Computed values

When a (100) slab of RuSbAs (Pmn2₁) (outermost layer RuSbAs, subsurface RuSbAs) is calculated with r2SCAN, the work function is 4.46 eV.
We ran r2SCAN on a (001) slab of Al₆Tc (Cmcm) (outermost layer Al, subsurface TcAl₂) and found that its work function is 4.44 eV.